First-principles data

DFT (PBEsol) gives HfTa$_{2}$Nb$_{2}$C$_{5}$ (hafnium tantalum niobium carbide) (Cm) (+0.8% (001) biaxial strain) a longest Nb–neighbour distance in the first coordination sphere of 2.272 angstrom and an ε$_{⊥}$ (normal to the (001) plane) of -0.399 %. DFT (r2SCAN) predicts that NbTi$_{3}$O$_{8}$ (niobium titanium oxide) (C2/m) (-1.2% (100) biaxial strain) has a longest Nb–neighbour distance in the first coordination sphere of 2.004 angstrom and an ε$_{⊥}$ (normal to the (100) plane) of 1.485 %. DFT (PBE) predicts that Li2BiNbO6 (Amm2) (+3% uniaxial strain along [010]) has a longest Nb–neighbour distance in the first coordination sphere of 2.004 angstrom and a mean lateral strain ε$_{lat}$ of -0.774 %. DFT (PBEsol) gives Ti$_{2}$ZrNbGe$_{2}$Si$_{6}$ (C222) (+0.8% (010) biaxial strain) a longest Nb–neighbour distance in the first coordination sphere of 2.813 angstrom and an ε$_{⊥}$ (normal to the (010) plane) of -0.300 %. DFT (PBE) gives ordered Ta$_{1.5}$Nb$_{0.5}$O$_{5}$ (Pmm2) (+1% (100) biaxial strain) a longest Nb–neighbour distance in the first coordination sphere of 2.192 angstrom and an ε$_{⊥}$ (normal to the (100) plane) of -0.182 %. DFT (PBE) gives Y2TaNbO8 (C2) (+0.75% biaxial strain in the (010) plane) a longest Nb–neighbour distance in the first coordination sphere of 1.938 angstrom and an ε$_{⊥}$ (normal to the (010) plane) of -0.546 %. DFT (PBE) gives ordered NbAs$_{0.5}$P$_{0.5}$ (Cm) (uniaxial [100] strain of -0.8%) a longest Nb–neighbour distance in the first coordination sphere of 2.644 angstrom and a mean lateral strain ε$_{lat}$ of 0.212 %. DFT (PBEsol) gives TaNbN2 (Imm2) (+1.5% biaxial strain in the (001) plane) a longest Nb–neighbour distance in the first coordination sphere of 2.264 angstrom and an ε$_{⊥}$ (normal to the (001) plane) of -0.680 %.